DFT results

crystal	space group	case	functional	remark	result
orthorhombic diantimony pentoxide (Sb₂O₅)	Fdd2	(001) biaxial strain, ε_∥ = +2%, ε_⊥ = 0	DFT-LDA	-	computed minimum direct band gap 0.923 eV
Fe2CoPtNi2	P4mm	-0.8% biaxial strain in the (110) plane	PET-OMat-S (machine-learned potential)	-	lowest optical phonon frequency at Γ (imaginary shown as negative) 75.93 1/cm
orthorhombic CsLuInF₇	Amm2	-	SOGGA	doubtful	hole effective mass m_h* harmonically averaged over directions 6.015 m_e
Cs2TlInI4	P2/m	-	mTASK	doubtful	hole effective mass m_h* harmonically averaged over directions 1.750 m_e
V5Mo3	Pmm2	on the lattice of Ti5Mo3	r2SCAN+SOC	-	mean density of states in a window of roughly ±0.2 eV centred on E_F 1.342 states/eV per atom
cubic platinum dinitride (PtN₂)	Pa3̄	+2.4% (001) biaxial strain	r2SCAN+D3(BJ)-ATM	-	ε_s 22.8
orthorhombic AlGa₂NAs₂	Imm2	+0.75% strain applied along the [100] axis	r2SCAN meta-GGA	-	lowest optical phonon frequency at Γ (imaginary shown as negative) 73.70 1/cm
rhombohedral InFeB₂O₆	R3̄	-2% strain applied along the [112̄0] axis	r2SCAN meta-GGA	not the ground state	net magnetization 0.50 μB per atom
GaSc4N5	Imm2	-	AM05	doubtful	electron band mass 0.93 m_e
tetragonal In₄PAs₂Sb	P4̄m2	-	r2SCAN meta-GGA	-	crystal density 5.389 g/cm^3; average nearest-neighbor distance 2.649 Å; lattice constant a 4.365 Å; lattice constant c 12.32 Å; mean In-site bond distance (CN = 4) 2.673 Å
monoclinic Cd₃Zn₂Se₃STe	Cm	-1% strain applied along the [010] axis	CHGNet 0.3.0+D3(BJ) (machine-learned potential)	-	volume 26.2 Å3/atom
GaBiO4	Cmmm	+6.75% shear strain between [100] and [001]	GGA-PBEsol	doubtful	lowest optical phonon frequency at Γ (imaginary shown as negative) 85.06 1/cm
tetragonal digallium triselenide (Ga₂Se₃)	I4₁md	+1.2% (001) biaxial strain	PET-OMAD-S (machine-learned potential)	-	strain energy per atom 1.653 meV atom⁻¹; average of the two in-plane principal stresses (tension taken as positive) 0.785 GPa
monoclinic MoNiSi₂	Cm	-	MACE-MPA-0 (machine-learned potential)	-	K_0 169 GPa
La4CuIn3	Pmm2	-1% uniaxial strain along [010]	GGA-PBEsol	-	volume 29.5 Å3/atom
triclinic BaGa₂SiSe₆	P1	-	r2SCAN+D3(BJ)-ATM	-	average electronic part of the relative permittivity 6.054; mean long-wavelength refractive index 2.461